Computed values

1. the aqueous conversion of [Cu(C2H3N)(H2O)3]⁺ (distorted tetrahedral, singlet, ligand bound by 1 N) to [Cu(C2H3N)(H2O)]⁺ (linear, singlet, ligand bound by 1 N), balanced by liquid water; ligand, in any protonation state: acetonitrile: PBE0-D3(BJ)/SMD//B3LYP-D4 with no outer waters (remark: not checked against measurements) standard Gibbs energy change at 25 °C -2.1 kJ mol⁻¹